Computed values

crystal & symmetry & functional & bulk modulus K [GPa] \\
\hline
tetragonal zinc silicate & I-42m & rigid-ion Morse (force field) & 112 \\
tetragonal SrCaB4C4 & I422 & DFT (PBEsol) & 137 \\
Cu2NiCo & P4/mmm & DFT (PBEsol) & 194 \\
orthorhombic K3NaCl4 & Cmmm & MACE-MPA-0 (machine-learned potential) & 17 \\
cubic ScRhCuAl & F-43m & PET-OMAD-S (machine-learned potential) & 136 \\
Sc3LiAl2 & P4/mmm & DFT (PBEsol) & 54 \\
TaWTi2C4 & Pmm2 & DFT (PBEsol) & 274 \\
MgLaAgIn & F-43m & DFT (r2SCAN) & 57 \\